DFT results

BiS2 in No. 12, at 1 GPa by r2SCAN meta-GGA => directionally averaged hole effective mass (harmonic mean) 0.324 m₀